SiH<sub>3</sub>N(CH<sub>3</sub>)<sub>2</sub>* dissociation into N(CH<sub>3</sub>)<sub>2</sub>* and SiH<sub>3</sub>* on the Si/Ti-terminated Ti<sub>5</sub>Si<sub>3</sub>(0001) surface / rev-vdW-DF2 (remark: this method missed its lab check; the program warned about an electronic state; it probably has a faster way to split) / reaction barrier measured from the adsorbed reactant 0.60 eV / energy of the activated complex relative to the reactant in the gas phase -2.44 eV